DFT results

With r2SCAN+D3(BJ), we obtain for GeZr4S3Se7 in P3m1 (remark: without LO-TO splitting) a highest zone-center phonon frequency of 330 cm-1.